crystal & symmetry & case & method & result \\
\hline
Sc2AgZn & Pmma & - & OFR2 & electronic density of states near the Fermi level (within about 0.2 eV) 0.749 states/eV per atom \\
L12 trinickel silicide & - & -2% biaxial strain in the (110) plane & MS2 & electronic density of states near the Fermi level (within about 0.2 eV) 0.535 states/eV per atom; avg. Fermi velocity v$_{F}$ 1.742 10⁵ m/s; E$_{strain}$ 12.01 meV per atom; mean biaxial stress (tension positive) -9.592 GPa \\
GaFeMn$_{6}$N$_{2}$ & Fm$\bar{3}$m & - & DFT-PBEsol & electronic density of states near the Fermi level (within about 0.2 eV) 0.865 states/eV per atom; spin polarization near E$_{F}$ -12.76 %; maximum local spin moment 2.571 μB \\
BeCd$_{3}$S$_{3}$Se & P4/mmm & - & DFT (LDA) & electronic density of states near the Fermi level (within about 0.2 eV) 0.161 states/eV per atom \\
Sn$_{2}$Au$_{3}$Ni$_{3}$ & Pm & -0.8% biaxial strain in the (001) plane & vdW-DF-cx & electronic density of states near the Fermi level (within about 0.2 eV) 0.529 states/eV per atom \\
Ni4AgCu & Amm2 & - & BLYP & electronic density of states near the Fermi level (within about 0.2 eV) 1.466 states/eV per atom; spin polarization near E$_{F}$ -71.14 %; maximum local spin moment 0.460 μB \\
Hf2VTe6 & C2/m & - & MGGAC & electronic density of states near the Fermi level (within about 0.2 eV) 0.255 states/eV per atom; spin polarization near E$_{F}$ 36.97 %; maximum local spin moment 1.824 μB \\
PbGeSi$_{3}$ & C2/m & - & SOGGA11 & electronic density of states near the Fermi level (within about 0.2 eV) 0.120 states/eV per atom \\